With HSE06-D3(BJ)//r2SCAN+rVV10, we obtain for the reaction Sn* + 4 F* + NH3(g) → Sn vacancy + SnF3(NH2)(g) + HF(g) at a top Sn atom (originally bonded to 6 F) on SnF4(001) surface (surface unit cell of 1.65 nm²) (remark: r2SCAN+rVV10 missed its lab check on which materials etch) an overall reaction energy, normalized per atom removed of 4.27 eV.
Calculations on the reaction Zr* + 4 F* + 3 C2H6(g) → Zr vacancy + ZrF(C2H5)3(g) + 3 HF(g) at a top Zr atom (originally bonded to 6 F) on amorphous-phase ZrF4 (surface unit cell of 1.39 nm²) with rev-vdW-DF2//r2SCAN+rVV10 (remark: r2SCAN+rVV10 missed its lab check on which materials etch; one site of one small amorphous model) yield an overall reaction energy, normalized per atom removed of 9.85 eV.
With ωB97M-V//r2SCAN+rVV10, we obtain for the etch reaction GaF3(s) + 3 iPrOH(g) → Ga(OiPr)3(g) + 3 HF(g) of bulk crystalline GaF3 (R-3c) (remark: only r2SCAN+rVV10 has a lab check's verdict) an overall reaction energy, normalized per atom removed of 3.40 eV.